Computed values

formula	system	method	remark	ΔE_ads (negative means binding) [eV]
CoCp2 adsorbed on β-Si3N4(0001) with 6.0 NH2 and 6.0 NH per nm²	molecular adsorption, coverage 0.67 nm⁻²	rev-vdW-DF2//r2SCAN+rVV10	not checked against measurements	-0.44
CF3 on mono-H-terminated Si(100)-(2×1), both dimer atoms carrying one H each	molecular adsorption, coverage 0.85 nm⁻²	ωB97M-V//r2SCAN+rVV10	not checked against measurements; at best metastable, as a reacted form is lower in r2SCAN+rVV10; a bond of the surface opens	-0.97
HCl adsorbed on amorphous SiO2 with 4.1 F per nm²	coverage 0.69 per nm², intact	RPA+rSE@PBEsol//r2SCAN+rVV10	not checked against measurements; one small patch, and a learned potential made the glass; the surface is metastable, as it has a lower form	-0.25
CO adsorbed on Ge(100)-(2×1), with one H on each dimer atom	coverage 0.78 per nm², intact	ωB97M-V//r2SCAN+rVV10	not checked against measurements	-0.20